DFT results

Task: estimate the PET-OMat-S (machine-learned potential) result for rhombohedral LaGe2BiO6 (R-3m, rhombohedral) (remark: without LO-TO splitting).
Answer: highest phonon wavenumber at q = 0 (without LO–TO splitting) 649 cm⁻¹